First-principles data

According to PET-MAD-S 1.6 (machine-learned potential), a D023-ZrGa3(100) slab [I4/mmm] (thickness t = 8.0 Å) has a surface energy σ of 1.4 J/m².